## Mg5ZnO6 (Cmmm), +0.5% biaxial strain in the (001) plane
LDA results
volume: 9.4 Å³ per atom

## YGaN2 (P3m1), -1.2% biaxial strain in the (0001) plane
PBE results
volume: 15.1 Å³ per atom